Computed values

compound & case & functional & remark & infrared intensity (per cell, field normal to the surface) [km/mol] \\
\hline
α-cristobalite SiO2(101) with 4.9 single silanols per nm² & band of the O-H stretch of OH bonded to Si (the lower in wavenumber of 2 such; one mode per cell) at the reacting site after the step Y-O-H* + HfCl4 → Y-O-HfCl3* + HCl (earlier: YCp3 binds at O-H and loses Cp as CpH, then H2O replaces the grafted group's Cp with OH, releasing CpH (twice)), 1.6 nm² cell & rev-vdW-DF2 & not checked against measurements; one OH had gained or lost an atom beforehand, which the equation doesn't show; the product may have lower forms & 6.1 \\